| Compound | System | Theory | Remark | Share of the conduction band edge on C [%] | Spin splitting of the conduction band edge (minority minus majority) [eV] |
|---|---|---|---|---|---|
| InAlP2 (P-4m2) with C on 3.12% of the In sites (3.4×10²⁰ cm⁻³) | ordered alloy, periodic array of neutral dopants, at the undoped r2SCAN lattice, site symmetry m, no spin-orbit coupling | LAK on r2SCAN geometries | not checked against measurements; another form is close in energy, and other methods may prefer it | 1.0 | 0.005 |